DFT results

formula	space group	system	method	remark	highest phonon wavenumber at q = 0 (without LO–TO splitting) [1/cm]
ZrSi4C5	P3m1	-	SevenNet-0 (machine-learned potential)	without LO-TO splitting	854
FeB4 (iron tetraboride)	#71	-	DFT-PBEsol	without LO-TO splitting	977
HfGeSe4	#88	uniaxial strain ∥ [100]: -1.2%	DFT-PBEsol	without LO-TO splitting	252
CdHg4Se5	I-4	-	DFT-PBEsol	without LO-TO splitting	183
AlNi5	#65	uniaxial strain ∥ [001]: -3%	DFT-PBEsol	without LO-TO splitting	352
InGa4P2As3	I-4m2	-	DFT-PBEsol	without LO-TO splitting	346
Cu4Ni	#87	cell parameters taken from PdCu4	DFT-PBEsol	without LO-TO splitting	208
PbSnGe4	#44	shear strain of +2.25% between the [010] and [100] directions	PET-OMAD-S (machine-learned potential)	without LO-TO splitting	260
Cu2Si	R-3m	-	MACE-MPA-0 (machine-learned potential)	without LO-TO splitting	308
ZnMg2I6	#12	-	HSE06+D3	without LO-TO splitting	253
MoZrS4	#59	uniaxial strain ∥ [100]: +3.6%	rVV10	without LO-TO splitting	363
AgNbTa	#129	-	PET-MAD-S 1.6 (machine-learned potential)	without LO-TO splitting	189
NiIr2W	#123	-	PET-OMat-S (machine-learned potential)	without LO-TO splitting	192
Al6NP4As	#156	-	DFT-PBEsol	without LO-TO splitting	685
LuSBr	Pmmn	-	r²SCAN+rVV10	without LO-TO splitting	327
Ti2WTa2C5	#156	-	DFT-PBEsol	without LO-TO splitting	707
GaNiMgSr	#160	-	MACE-MPA-0 (machine-learned potential)	without LO-TO splitting	226
In2Zn2MgSe6	#1	under biaxial strain of +2% in the (100) plane, other dimensions fixed	MACE-MPA-0 (machine-learned potential)	without LO-TO splitting	267
CdPb3SSe3	#44	(001) biaxial strain, ε = +1%	rVV10	without LO-TO splitting	204
FeTi4	#87	under 6 GPa pressure	DFT-PBEsol	without LO-TO splitting	302
CuRuLaB2	#119	-	HSE12s	without LO-TO splitting	548
Nb3Rh	Fm-3m	-	DFT-PBEsol	without LO-TO splitting	227
Mn2Sr2OTe2F2	#139	uniaxial strain ∥ [110]: -1.5%	DFT (r2SCAN)	without LO-TO splitting	368
ZnCuNiMg	#216	under 2.5 GPa pressure	DFT (r2SCAN)	without LO-TO splitting	324